| Crystal | Symmetry | Theory | Remark | Energy of mixing from Cd3ZnO4 and Cu3ZnO4 in the P-43m structure [meV/atom] |
|---|---|---|---|---|
| CdCu2O4Zn | P-42m | GGA-PBEsol | doubtful: the cell and its end members may not have kept one structure | 17.57 |
| Cd2CuO4Zn | P-42m | PBEsol+SOC | doubtful: the cell and its end members may not have kept one structure | 43.34 |